{"formula": "PbGeSb2TeSe4", "sg": "Cm, monoclinic", "xc": "PET-OMat-S (machine-learned potential)", "atomic volume [Å^3/atom]": 30}
{"formula": "Ga2Ce", "sg": "P6/mmm, hexagonal", "xc": "rSCAN", "remark": "doubtful", "D(E) averaged from about 0.2 eV below to about 0.2 eV above E_F [states/eV per atom]": 1.994, "DOS spin polarization near E_F [%]": 71.79}
{"formula": "Sn2CuAu", "sg": "Pmma, orthorhombic", "xc": "PBEsol", "lattice parameter a [angstrom]": 5.355, "unit-cell edge length b [angstrom]": 4.210, "c [angstrom]": 7.298, "crystallographic density D_x [g/cc]": 10.05, "mean nearest-neighbour distance [angstrom]": 2.677}
{"formula": "In4Te2SeS", "sg": "P3m1", "case": "-3% biaxial strain in the (0001) plane", "xc": "PBE+D3(BJ)", "computed direct band gap [eV]": 0.411}